| Compound | System | Method | Remark | Result |
|---|---|---|---|---|
| isolated slab with 3 metal-atom layers built from bulk P21/c Hf0.5Zr0.5O2 in the (-111) orientation | alternating Hf/Zr layers, coverage of 4 H2O per 44 Å² surface cell on each side | HSE06 on r2SCAN+rVV10 geometries | not checked against measurements; some molecules are loosely bound and turn easily; sensitive to the arrangement of H; the k-mesh can miss a band edge | ionisation energy (mean of both faces) 6.34 eV; electron affinity (mean of both faces) 0.73 eV; theoretical band gap (counting any surface states) 5.61 eV |
| freestanding HfO2 membrane with (001) faces and 6 cation layers, derived from the polar oIII polymorph (Pca2_1) | 1 by 2 cell, polar axis c, positive face takes up 2 OH⁻ and negative face an equal number of H⁺ per 52 Å² cell | HSE06 on r2SCAN+rVV10 geometries | not checked against measurements; sensitive to the arrangement of H; the k-mesh can miss a band edge | ionisation energy (polarization's positive face) 7.64 eV; ionisation energy (polarization's negative face) 6.47 eV; electron affinity (polarization's positive face) 2.56 eV; electron affinity (polarization's negative face) 1.39 eV; theoretical band gap (counting any surface states) 5.07 eV |
| unsupported 8-cation-layer ZrO2 (112) slab cleaved from the tetragonal P42/nmc phase | 3.6 × 3.6 × 5.2 Å cell setting, +3% equibiaxial strain, adsorbate-free | one-shot HSE06 on r2SCAN+rVV10 orbitals and geometries | not checked against measurements; it may have no barrier to the lower form; only metastable; the k-mesh can miss a band edge | ionisation energy (mean of both faces) 6.70 eV; electron affinity (mean of both faces) 1.52 eV; theoretical band gap (counting any surface states) 5.17 eV |